| Compound | Symmetry | Functional | Remark | Bulk over shear modulus | Longitudinal sound speed [km/s] | Transverse sound speed [km/s] | Mean sound speed [km/s] | Debye temperature [K] | Minimum lattice thermal conductivity [W/(m K)] |
|---|---|---|---|---|---|---|---|---|---|
| orthorhombic potassium oxalate | #55 | r²SCAN | - | 3.12 | 4.63 | 2.19 | 2.47 | 304 | 0.86 |
| pyrochlore europium hafnate | - | r²SCAN | - | 1.76 | 5.86 | 3.33 | 3.71 | 464 | 1.2 |
| orthorhombic intermetallic ScHfGa3 | #63 | r²SCAN | metallic, and in good metals electrons carry most of the heat | 1.67 | 4.85 | 2.80 | 3.10 | 354 | 0.85 |
| monoclinic Bi2NiF8 (bismuth nickel fluoride) | #12 | r²SCAN+U+rVV10 | - | 2.62 | 3.53 | 1.77 | 1.99 | 255 | 0.73 |
| triclinic C6H6CeNO8S | #2 | r²SCAN+rVV10 | - | 2.18 | 4.93 | 2.63 | 2.94 | 401 | 1.2 |
| tetragonal intermetallic Ti4CoGa3 | #123 | r²SCAN | metallic, and in good metals electrons carry most of the heat | 1.97 | 5.85 | 3.22 | 3.59 | 434 | 1.1 |
| InTa3Se6 | P63/mcm | r²SCAN+rVV10 | metallic, and in good metals electrons carry most of the heat | 1.25 | 2.99 | 1.86 | 2.05 | 210 | 0.44 |
| monoclinic Sr3AlN3 (strontium aluminum nitride) | #14 | r²SCAN | - | 2.11 | 5.51 | 2.97 | 3.32 | 384 | 0.96 |
| orthorhombic intermetallic La4Ir3Pd | #25 | r²SCAN | metallic, and in good metals electrons carry most of the heat | 4.10 | 3.36 | 1.44 | 1.63 | 167 | 0.41 |
| triclinic MgTi2O4 (magnesium titanium oxide) | #1 | r²SCAN+U | - | 2.86 | 7.92 | 3.87 | 4.35 | 579 | 1.7 |
| orthorhombic Y3InP (yttrium indium phosphide) | #62 | r²SCAN+rVV10 | metallic, and in good metals electrons carry most of the heat | 1.65 | 4.77 | 2.76 | 3.06 | 305 | 0.64 |
| La3Pt2Ge4 | C2/m | r²SCAN | metallic, and in good metals electrons carry most of the heat | 2.03 | 4.18 | 2.28 | 2.54 | 265 | 0.60 |
| tetragonal LaMnNP | #129 | r²SCAN | metallic, and in good metals electrons carry most of the heat | 1.66 | 6.60 | 3.81 | 4.23 | 511 | 1.3 |
| monoclinic AgMo6Te6 (silver molybdenum telluride) | #12 | r²SCAN+rVV10 | metallic, and in good metals electrons carry most of the heat | 2.10 | 2.89 | 1.56 | 1.74 | 177 | 0.39 |
| BiInO2 | P63/mmc | r²SCAN | metallic, and in good metals electrons carry most of the heat | 3.00 | 4.54 | 2.18 | 2.45 | 285 | 0.76 |
| trigonal NaNiFeF6 (sodium nickel iron fluoride) | #163 | r²SCAN+U | - | 1.97 | 4.68 | 2.57 | 2.87 | 367 | 1.0 |
| triclinic C14H12CuN2O8S2 | #2 | r²SCAN+rVV10 | - | 2.03 | 3.80 | 2.07 | 2.31 | 323 | 0.97 |
| La3AuSnS7 | P63 | r²SCAN | - | 2.02 | 4.33 | 2.36 | 2.64 | 272 | 0.61 |
| La3InB | Pm-3m | r²SCAN | metallic, and in good metals electrons carry most of the heat | 1.87 | 3.67 | 2.05 | 2.28 | 217 | 0.44 |
| rhombohedral strontium hexafluorosilicate | #148 | r²SCAN | - | 1.21 | 2.96 | 1.86 | 2.04 | 254 | 0.65 |
| MnIn2Se2S2 | C2 | r²SCAN+rVV10 | - | 2.11 | 3.52 | 1.90 | 2.12 | 213 | 0.46 |
| orthorhombic K2NaGaAs2 (potassium sodium gallium arsenide) | #72 | r²SCAN+rVV10 | - | 1.63 | 3.76 | 2.19 | 2.43 | 241 | 0.51 |
| Re2P | Pnma | r²SCAN | metallic, and in good metals electrons carry most of the heat | 1.60 | 5.95 | 3.48 | 3.85 | 480 | 1.3 |
| monoclinic intermetallic Ba2AgIn3 | #8 | r²SCAN | metallic, and in good metals electrons carry most of the heat | 1.94 | 3.01 | 1.66 | 1.85 | 174 | 0.35 |
| monoclinic AlV3O9 (aluminum vanadium oxide) | #15 | r²SCAN | - | 1.41 | 5.82 | 3.51 | 3.88 | 474 | 1.2 |
| tetragonal intermetallic Y2Pd2Pb | #127 | r²SCAN | metallic, and in good metals electrons carry most of the heat | 2.90 | 3.85 | 1.87 | 2.10 | 222 | 0.53 |
| monoclinic Cu2GeNiS4 | #5 | r²SCAN | - | 2.31 | 5.42 | 2.84 | 3.18 | 362 | 0.90 |
| orthorhombic As3Cr4P | #25 | r²SCAN | metallic, and in good metals electrons carry most of the heat | 1.71 | 5.63 | 3.23 | 3.59 | 422 | 1.1 |
| Sr4PdGa3 | Pmm2 | r²SCAN | metallic, and in good metals electrons carry most of the heat | 1.94 | 3.52 | 1.95 | 2.17 | 207 | 0.42 |
| tetragonal Ni6GaGe (nickel gallium germanide) | #123 | r²SCAN | metallic, and in good metals electrons carry most of the heat | 2.07 | 6.08 | 3.29 | 3.68 | 491 | 1.4 |
| orthorhombic Ta3Mo3B4 (tantalum molybdenum boride) | #38 | r²SCAN | metallic, and in good metals electrons carry most of the heat | 1.45 | 6.86 | 4.12 | 4.55 | 593 | 1.6 |
| monoclinic GeK2Se4 | #14 | r²SCAN+rVV10 | - | 2.45 | 2.77 | 1.42 | 1.59 | 153 | 0.33 |